First-principles data

## Sn3SiO8 (space group Pmmm, orthorhombic), biaxial ε_∥ = -2%, (010) plane
DFT (PBE) results
electron band mass: 0.22 m_0

## IrAg2NiAl4 (space group Pmm2, orthorhombic)
SevenNet-l3i5 (machine-learned potential) results
formation energy per atom: -0.49 eV atom⁻¹

## ScBN2 (space group P3m1, trigonal)
rSCAN results
remark: doubtful
electron band mass: 1.59 m_0

## SnGeTe2 (space group R-3m), +3.6% biaxial strain in the (0001) plane
DFT (LDA) results
remark: without LO-TO splitting
top zone-centre optical mode: 137 1/cm

## Ta4NbVN6 (space group P-6, hexagonal), at a pressure of 7.5 GPa
DFT (PBEsol) results
mean atomic volume: 10.7 A^3/atom

## GeTi (space group Pm-3m, cubic)
DFT (PBEsol) results
density of states within about 0.2 eV of the Fermi energy: 1.561 states/eV per atom
mean Fermi velocity ⟨v_F⟩: 2.612 10⁵ m/s

## Pb2HfSnO6 (space group R3m, rhombohedral)
PW91 results
mean atomic volume: 14.6 A^3/atom

## Pb8S6SeTe (space group R-3m, rhombohedral), uniaxial strain ε = -0.5% along [0001]
DFT (PBE) results
mean lateral strain ε_lat: 0.167 %